DFT results

formula	space group	method	result
tetragonal Fr2PbI2Cl2	I4/mmm, #139	r2SCAN+rVV10	K/G 2.80; longitudinal acoustic velocity 2.20 km s⁻¹; transverse speed of sound 1.08 km s⁻¹; average speed of sound 1.21 km s⁻¹; Debye temp. 102 K; amorphous limit of the lattice thermal conductivity 0.19 W/m-K
orthorhombic GdPd2Ge	Pnma, #62	r2SCAN meta-GGA	magnetic moment at the Gd site 7.08 μ_B